First-principles data

rhombohedral In1 N1 Ti2 [No. 166] by DFT (r2SCAN) -> volume 14.3 Å³/atom